{"compound": "TaN", "space_group": "P-62m", "system": "-1% biaxial strain in the (0001) plane", "method": "LDA", "near-Fermi-level density of states (DOS, window half-width ≈ 0.2 eV) [states/eV per atom]": 0.092, "ΔE vs. the undeformed cell [meV atom⁻¹]": 5.128, "average in-plane stress (tensile positive) [GPa]": -7.511}
{"compound": "trigonal SbVS4", "space_group": "P3m1, No. 156", "system": "biaxially strained by -3% in the (0001) plane", "method": "LDA", "near-Fermi-level density of states (DOS, window half-width ≈ 0.2 eV) [states/eV per atom]": 0.574, "electron spin polarization in an energy window around EF [%]": 1.29, "largest on-site spin moment [μB]": 0.478}
{"compound": "NiAs-type CrTe", "space_group": "P63/mmc", "system": "-1% biaxial strain in the (0001) plane", "measured": "unstrained CrTe (NiAs type, P63/mmc): ordered moment 2.45 μB (for Cr)", "method": "LDA", "near-Fermi-level density of states (DOS, window half-width ≈ 0.2 eV) [states/eV per atom]": 0.711, "mean Fermi speed [10⁵ m/s]": 3.681, "electron spin polarization in an energy window around EF [%]": 42.34, "largest on-site spin moment [μB]": 3.602}
{"compound": "orthorhombic LaLuTe6", "space_group": "Amm2, No. 38", "system": "uniaxial strain ε = +2.4% along [100]", "method": "PBE+D3(BJ)", "near-Fermi-level density of states (DOS, window half-width ≈ 0.2 eV) [states/eV per atom]": 0.259, "ΔE vs. the undeformed cell [meV atom⁻¹]": 2.123, "longitudinal stress in uniaxial tension (+) or compression (−) [GPa]": 1.110}
{"compound": "hexagonal Ga2SbCl", "space_group": "P-6m2, No. 187", "method": "r2SCAN+rVV10", "near-Fermi-level density of states (DOS, window half-width ≈ 0.2 eV) [states/eV per atom]": 0.235}
{"compound": "beta-MgAgSb", "method": "revPBE+D3(BJ)", "near-Fermi-level density of states (DOS, window half-width ≈ 0.2 eV) [states/eV per atom]": 0.293}
{"compound": "monoclinic Cd3Ni4Ge3", "space_group": "P2/m, No. 10", "system": "at p = 15 GPa", "method": "r2SCAN", "near-Fermi-level density of states (DOS, window half-width ≈ 0.2 eV) [states/eV per atom]": 0.296}
{"compound": "PdCdSb3", "space_group": "I4mm", "method": "r2SCAN", "remark": "doubtful", "near-Fermi-level density of states (DOS, window half-width ≈ 0.2 eV) [states/eV per atom]": 0.447}
{"compound": "hexagonal WP", "space_group": "P-6m2, No. 187", "method": "PBE", "near-Fermi-level density of states (DOS, window half-width ≈ 0.2 eV) [states/eV per atom]": 0.400, "mean Fermi speed [10⁵ m/s]": 6.565}
{"compound": "CsCl-type HgTe", "method": "PBE", "near-Fermi-level density of states (DOS, window half-width ≈ 0.2 eV) [states/eV per atom]": 0.793, "mean Fermi speed [10⁵ m/s]": 7.438}
{"compound": "RhAl3", "space_group": "P4/mmm", "method": "PBE", "near-Fermi-level density of states (DOS, window half-width ≈ 0.2 eV) [states/eV per atom]": 0.404, "mean Fermi speed [10⁵ m/s]": 7.337}
{"compound": "Pd3Cu3Sn2", "space_group": "R-3m", "system": "on the lattice of Ni3Cu3Sn2", "method": "r2SCAN", "near-Fermi-level density of states (DOS, window half-width ≈ 0.2 eV) [states/eV per atom]": 0.266}